We ran r2SCAN meta-GGA on a (101)-oriented HfNiTa surface (space group P4/mbm) (non-spin-polarized) and found that its work function is 3.99 eV.
We ran r2SCAN meta-GGA on the (01-18) surface of Sc4TiTaMo4C10 (space group R-3m) and found that its work function is 4.17 eV.
When a (101)-oriented BCoFe surface (space group Fmmm) is calculated with r2SCAN meta-GGA, the work function is 4.22 eV.
We ran r²SCAN+rVV10 on the (110) surface of BaScSb2 (space group P21/c) and found that its work function is 3.75 eV.
When a (100)-oriented NaCl-type manganese mononitride surface is calculated with r2SCAN meta-GGA, the work function is 3.75 eV.
We ran r2SCAN meta-GGA on a (103)-oriented CoGdRe surface (space group Imma) and found that its work function is 3.61 eV.
We ran r2SCAN meta-GGA on a (111)-oriented cubic rhenium trioxide surface and found that its work function is 6.07 eV. In experiments on ReO3 (Pm-3m), the work function is 6.75 eV (polycrystalline thin film).
When a (2-1-14)-oriented N18Sc8Ti9Zn surface (space group P-31m) is calculated with r2SCAN meta-GGA, the work function is 2.53 eV.
When a (10-12)-oriented AlN2Zr3 surface (space group P63/mmc) is calculated with r2SCAN meta-GGA, the work function is 3.26 eV.
When a (111)-oriented HMgPt surface (space group P4/mmm) is calculated with r2SCAN meta-GGA, the work function is 3.92 eV.
When a (10-10)-oriented Ba3C surface (space group P63/mcm) is calculated with r²SCAN+D3, the work function is 2.34 eV.
When the (110) surface of ErPt2 (space group Fd-3m) is calculated with r2SCAN meta-GGA, the work function is 4.09 eV.
We ran r²SCAN+rVV10 on a (101)-oriented Bi2Nd3O2 surface (space group I4/mmm) and found that its work function is 3.00 eV.
We ran r²SCAN+rVV10 on a (100)-oriented palladium dioxide surface (space group Pa-3) and found that its work function is 6.87 eV.
We ran r2SCAN meta-GGA on a (101)-oriented Si4Ti5 surface (space group Pnma) and found that its work function is 4.11 eV.
We ran r²SCAN+rVV10 on a (113)-oriented MoW5 surface (space group Cmmm) and found that its work function is 4.88 eV.
When a (10-2)-oriented Hf6N15Sc8Zn surface (space group C2/m) is calculated with r2SCAN meta-GGA, the work function is 2.04 eV.
We ran DFT (PBEsol) on a (111)-oriented AlNb6Sb surface (space group Pm-3) and found that its work function is 3.78 eV.
We ran r2SCAN meta-GGA on the (111) surface of MnB (space group Cmcm) and found that its work function is 4.84 eV.
We ran r2SCAN meta-GGA on a (131)-oriented Al5Ti surface (space group Cmmm) and found that its work function is 4.17 eV.
When a (0001)-oriented Al4NiZn surface (space group R-3m) (non-spin-polarized) is calculated with DFT (PBEsol), the work function is 4.16 eV.
When the (100) surface of RuAsSe (space group P21/c) is calculated with r²SCAN+rVV10, the work function is 4.99 eV.
When the (10-12) surface of ScBeSi (space group P63/mmc) is calculated with r²SCAN+rVV10, the work function is 4.20 eV.
We ran r2SCAN meta-GGA on the (150) surface of Ta3W4B2 (space group Cmmm) and found that its work function is 4.60 eV.